First-principles data

1. Fe2Pd5Ni2Si (P4/mmm): PET-OMat-S (machine-learned potential) c44 81.75 GPa, Poisson's ratio (Hill) 0.339, polycrystalline longitudinal sound velocity 4.887 km/s, vt (polycrystal) 2.410 km/s, Debye temperature (elastic) 337.1 K